Crystal; Symmetry; Case; Theory; Remark; Result
Ag2 S3 Si1; P2_1/c, #14; paired Ag-on-Si and Si-on-Ag antisites, charge: 0; r2SCAN; ends as another defect, in which an exchanged atom lies far from the site that it was given; close anti-site pair energy 2.50 eV
In2O(PO4); P-1; P vacancy, in the growth that favours it most; r2SCAN with HSE06 band edges; -; midgap formation energy 7.23 eV